- gas-phase reaction MoOF4 + Si(NH2)4 → Mo(NHSi(NH2)3)(OH)F4, second reactant: a molecular model of an amino group; surface modeled: silicon nitride: ωB97X-D3(BJ) (remark: the new group bends back onto the metal, which a surface may not allow; a species has a lower, rearranged form) product H-N distance for the bond that was broken 3.22 angstrom, product Mayer bond order for the broken hydrogen–nitrogen bond 0.00, length of the new molybdenum–nitrogen bond in the reaction product 1.97 angstrom, Mayer bond order of the new Mo-N bond in the product 1.11, length of the new hydrogen–oxygen bond in the reaction product 0.97 angstrom, Mayer bond order of the new H-O bond in the product 0.93
- product complex of the gas-phase protolysis Cu(iPr-amd) + H2O2 → Cu(OOH) + HiPr-amd, singlet; HiPr-amd: N,N'-diisopropylacetamidine, iPr-amd: N,N'-diisopropylacetamidinate: ωB97X-D3(BJ) distance between the H and N atoms that become bonded in the reaction 1.01 angstrom, Mayer bond order (MBO) of the H–N bond created during the reaction 0.98
- transition state of the gas-phase protolysis Ti(N(CH3)2)3Cp + HCOOH → Ti(N(CH3)2)2(HCOO)Cp + HN(CH3)2, step 2 of 2 on the singlet surface: ωB97X-D3(BJ) distance between the H and N atoms that become bonded in the reaction 1.05 angstrom, Mayer bond order (MBO) of the H–N bond created during the reaction 0.81
- Nb(N(CH3)2)5·H2O2 reactant complex preceding gas-phase protolysis to Nb(N(CH3)2)4(OOH) + HN(CH3)2, spin multiplicity 1: ωB97X-D3(BJ) distance between the H and N atoms that become bonded in the reaction 1.74 angstrom, Mayer bond order (MBO) of the H–N bond created during the reaction 0.09
- gas-phase reaction MoO2(acac)2 + cyclo[NHSiH2NHSiH2] → MoO(cyclo[NSiH2NHSiH2])(acac)2(OH), second reactant: a molecular model of a silazane ring of two Si; surface modeled: silicon nitride; acac: acetylacetonate: ωB97X-D3(BJ) (remark: a structure keeps a stray imaginary mode) separation between the H and N atoms of the second reactant's reacting bond 1.00 angstrom, Mayer bond order of the reacting H-N bond in the second reactant 0.96
- reactant complex of the gas-phase protolysis Ti(N(CH3)2)3Cp + CH3OH → Ti(N(CH3)2)2(CH3O)Cp + HN(CH3)2, spin multiplicity 1: ωB97X-D3(BJ) distance between the H and N atoms that become bonded in the reaction 1.90 angstrom, Mayer bond order (MBO) of the H–N bond created during the reaction 0.06
- transition state of the gas-phase protolysis Nb((CH3)3CN)(N(CH3)2)3 + CH3OH → Nb((CH3)3CN)(N(CH3)2)2(CH3O) + HN(CH3)2, on the S = 0 spin surface: ωB97X-D3(BJ) forming H–N bond length 1.36 angstrom, Mayer bond order of the forming H-N bond 0.35
- SiH3N(CH3)2 + PH3 → PH2SiH3 + HN(CH3)2 TS (protolysis, gas phase), on the S = 0 spin surface: ωB97X-D3(BJ) forming H–N bond length 1.12 angstrom, Mayer bond order of the forming H-N bond 0.63
- reactant complex of the gas-phase protolysis SiH(N(CH3)2)3 + HCOOH → SiH(N(CH3)2)2(OCHO) + HN(CH3)2, spin multiplicity 1: ωB97X-D3(BJ) distance between the H and N atoms that become bonded in the reaction 1.74 angstrom, Mayer bond order (MBO) of the H–N bond created during the reaction 0.10